Simulation summary

| Compound | System | Method | Remark | Shortest bond from adsorbate N to surface Si [Å] | Minimum N–N bond length, adsorbate to surface [Å] |
|---|---|---|---|---|---|
| atomic N adsorbed on amorphous Si2N2O with 1.7 NH2, 3.4 OH and 3.4 NH per nm² | surface coverage 0.85 /nm² | r2SCAN+rVV10 | one small patch, and a learned potential made the glass; the surface is metastable, as it has a lower form; a bond of the surface opens | 1.76 | 1.38 |